## tetragonal Rb$_2$ClF in P4/mmm, No. 123
r2SCAN results
remark: doubtful: it includes the strain energy of another functional's geometry
formation energy referenced to the Fm$\bar{3}$m phases of RbCl and RbF: 108.3 meV atom⁻¹

## Rb4ClF3 in Pm-3m
r2SCAN results
remark: doubtful: it includes the strain energy of another functional's geometry
formation energy referenced to the Fm$\bar{3}$m phases of RbCl and RbF: 101.7 meV atom⁻¹